DFT results

C12F8N4S2 [C2/m], P = 4.5 GPa
functional: r2SCAN+D3(BJ)
remark: doubtful: the cell may not be fully relaxed
volume per atom: 10.5 Å³/atom

ZrCo3Ge4 [Pm]
functional: MACE-MPA-0 (machine-learned potential)
volume per atom: 14.8 Å³/atom

Sc2SeTe2 [R-3m], biaxially strained by +1.6% in the (0001) plane
functional: DFT-LDA
volume per atom: 25.9 Å³/atom

SrRuFeO6 [P-31c], biaxially strained by -3% in the (0001) plane
functional: r²SCAN
volume per atom: 12.7 Å³/atom